Computed values

Task: estimate the LDA result for the (001) surface of FeB-type MnB [Pnma] (6.2 Å film).
Answer: electron work function 4.67 eV

In the lab, TaN (phase not stated) shows a work function of 4.3 eV (film, approximate, gate metal).
Q: What does GGA-PBEsol give for the θ-tantalum mononitride(11-20) surface (film 8.8 angstroms in thickness)?
A: The electron work function is 4.49 eV.

Task: estimate the r²SCAN result for the NiAuSn8(010) surface [C222] (film 17.5 angstroms in thickness).
Answer: electron work function 4.18 eV

In experiments on the (0001) surface of Ru (P63/mmc), the work function is 5.52 eV (single crystal, (0001) face, photoemission).
Task: estimate the r²SCAN result for the hcp ruthenium metal(0001) surface (film 8.5 angstroms in thickness).
Answer: electron work function 4.99 eV

Q: What does TPSS give for the Sn3SeTe2(010) surface [C2/m] (film 19.7 angstroms in thickness)?
A: The electron work function is 4.14 eV.

Task: estimate the RPBE+D3 result for a sheet of GeSe2 [P-3m1] (2 layers) (remark: doubtful).
Answer: electron work function 5.24 eV

In experiments on HfC (Fm-3m), the work function is 3.47 eV (298 K).
Task: estimate the LDA result for the rock salt hafnium monocarbide(001) surface [Fm-3m] (film 11.5 angstroms in thickness).
Answer: electron work function 4.49 eV

Q: What does GGA-PBEsol give for the (100) surface of W2MoSi6 [C2/m] (3.9 Å film)?
A: The electron work function is 4.76 eV.

Task: estimate the GGA-PBE result for the (100) surface of Ru2GeSi [P21] (9.6 Å film).
Answer: electron work function 4.57 eV

Task: estimate the GGA-PBEsol result for the RuNiSi4(100) surface [C2/m] (film 18.6 angstroms in thickness).
Answer: electron work function 5.04 eV

Task: estimate the GGA-PBE result for the Cu3Au-type Ag3Au(111) surface (film 4.8 angstroms in thickness).
Answer: electron work function 4.82 eV

Q: What does GGA-PBE give for the MgHgS2(110) surface [P4/mmm] (film 8.1 angstroms in thickness)?
A: The electron work function is 4.90 eV.

Task: estimate the PBE+D3(BJ) result for the In2GaPSb2(010) surface [Imm2] (film 6.7 angstroms in thickness).
Answer: electron work function 4.51 eV

Task: estimate the revPBE result for the TiCoCu2(110) surface [Pmmm] (film 4.3 angstroms in thickness) (remark: doubtful).
Answer: electron work function 4.18 eV

Q: What does MS2 give for the Li3Ga2(0001) surface [R-3m] (film 13.8 angstroms in thickness)?
A: The electron work function is 4.37 eV.

Task: estimate the WC result for a (110)-cut slab of niobium metal (roughly 9 Å in thickness, outermost Nb sites occupied by Au).
Answer: electron work function 4.72 eV